First-principles data

## α-cristobalite SiO2(101) with a single-silanol density of 4.9 nm⁻², reaction O-ZrI3* + H2O → O-ZrI2(OH)* + HI (co-reactant's ligand exchange; following O-H* + ZrI4 → O-ZrI3* + HI; the grafted Zr is bonded to one O and one OH of the surface), simulation cell of area 1.63 nm²
rev-vdW-DF2//r2SCAN+rVV10 results
remark: r2SCAN+rVV10 missed its lab check on barriers
activation barrier (from the adsorbed state): 1.04 eV
transition-state energy (relative to the separated reactants): 0.06 eV
reverse barrier (from the adsorbed products): 0.43 eV
overall barrier (largest rise from any state to a later one, desorption included): 1.10 eV